compound  space group  theory  result
Se3 Te1 V2  Pm  r2SCAN + SOC  MAE/V 0.052 MJ/m³; anisotropy energy E_ani 0.021 meV per magnetic atom
Co4 Fe1 Hf5  P4/mmm  r2SCAN + SOC  MAE/V -0.14 MJ/m³; anisotropy energy E_ani -0.028 meV per magnetic atom
Bi1 Mn2 Ni9  P4/mmm  r2SCAN + SOC  MAE/V 2.72 MJ/m³; anisotropy energy E_ani 0.24 meV per magnetic atom; magnetic anisotropy field HK 7.0 T; magnetic hardness parameter √(K/(μ₀M_s²)) 1.89; upper bound on (BH)_max 190 kJ/m³
FeCu8  I4/mmm  r2SCAN + SOC  MAE/V 0.25 MJ/m³; anisotropy energy E_ani 0.16 meV per magnetic atom